{"compound": "low-density a-InGaZnO₄ (ρ = 5.24 g/cm³)", "system": "O atom (bonded to 3 In at 2.15 to 2.17 Å), defect-free, quenched sample 7", "method": "r2SCAN with semicore states", "remark": "such values missed their lab check; a learned potential made the glass", "¹⁷O quadrupolar coupling constant C_Q [MHz]": 4.95}
{"compound": "amorphous In-Ga-Zn oxide (In:Ga:Zn = 2:1:2)", "system": "O atom (bonded to 2 Ga and 1 Zn at 1.79 to 1.98 Å), defect-free, quenched sample 3", "method": "r2SCAN with semicore states", "remark": "such values missed their lab check; a learned potential made the glass", "¹⁷O quadrupolar coupling constant C_Q [MHz]": 2.75}
{"compound": "a-InGaZnO (In:Ga:Zn = 5:1:6)", "system": "O atom (of a hydroxyl; neighbours Zn at 2.03 Å (which has 6 O), In at 2.16 Å (5 O); H at 0.968 Å; 0.97 Å from the defect) at interstitial H (charge -1; as a hydroxyl; nearest metals Zn at 2.5 Å, In at 2.6 Å, In at 2.6 Å, Ga at 2.7 Å and Zn at 2.9 Å)", "method": "LAK on r2SCAN geometries", "remark": "such values missed their lab check; a learned potential made the glass; it may ionize in a larger cell; metals trap two of the electrons, and in HSE06 such forms are almost never as stable as charge +1", "¹⁷O quadrupolar coupling constant C_Q [MHz]": -7.01, "electric field gradient asymmetry parameter": 0.39}
{"compound": "amorphous In-Ga-Zn oxide (In:Ga:Zn = 4:2:3)", "system": "O atom (bonded to 2 In and 2 Zn; 2.98 Å from the defect) at interstitial H (charge +1; as a hydroxyl; nearest metals Zn at 2.4 Å, In at 2.5 Å, Zn at 2.5 Å, In at 2.6 Å and In at 2.6 Å)", "method": "LAK on r2SCAN geometries", "remark": "such values missed their lab check; a learned potential made the glass", "¹⁷O quadrupolar coupling constant C_Q [MHz]": -2.84}
{"compound": "non-crystalline Ga₂O₃", "system": "O atom (bonded to 3 Ga; 3.61 Å from the defect) at an O vacancy holding one H (charge -1; as H on metal; the missing O was bonded to 3 Ga; nearest metals Ga at 1.1 Å, Ga at 1.6 Å, Ga at 2.5 Å, Ga at 3.1 Å and Ga at 3.4 Å)", "method": "r2SCAN", "remark": "such values missed their lab check; a learned potential made the glass; metals trap two of the electrons, and in HSE06 such forms are almost never as stable as charge +1", "¹⁷O quadrupolar coupling constant C_Q [MHz]": 4.99, "electric field gradient asymmetry parameter": 0.59}
{"compound": "a-InGaZnO (In:Ga:Zn = 1:1:2)", "system": "O atom (bonded to 2 In and 2 Zn at 1.94 to 2.30 Å), defect-free, quenched sample 3", "method": "r2SCAN with semicore states", "remark": "such values missed their lab check; a learned potential made the glass", "¹⁷O quadrupolar coupling constant C_Q [MHz]": -2.29}